Calculated properties

* ordered Cs1.5Rb0.5WS4 in P-3m1: r2SCAN+rVV10 shifted to the HSE06 gap real part of the refractive index at 589 nm with the electric field perpendicular to c 2.25, refractive index n in the crystallographic c direction at λ = 589 nm 2.29
* MgCrP2O7 in P-1: r2SCAN+U shifted to the HSE06 gap refractive index at 589 nm at 17° to the c axis 1.63, principal refractive index at 589 nm (42° from a) 1.65, principal refractive index at 589 nm (48° from a) 1.66
* cesium strontium bromide (Cs3Sr2Br7) in I4/mmm: r2SCAN+rVV10 shifted to the HSE06 gap real part of the refractive index at 589 nm with the electric field perpendicular to c 1.68, refractive index n in the crystallographic c direction at λ = 589 nm 1.69
* YTiF7 in P21/c: r2SCAN shifted to the HSE06 gap refractive index along the b axis at 589 nm 1.56, refractive index at 589 nm at 4° to the c axis 1.56, n (λ = 589 nm, E nearly ⊥ bc) 1.58